- amorphous In-Ga-Zn oxide (In:Ga:Zn = 10:1:1), metal atom (of those within 4 Å) whose 1s level changes most at interstitial H (charge +1): LAK ΔSCF on r2SCAN geometries (remark: not checked against measurements; a learned potential made the glass; some sites aren't minima in HSE06; some sites include a lasting rearrangement of the glass) site-to-site variation (1σ) in the In 3d core-level shift across the 10 sites where the atom in question is In 0.27 eV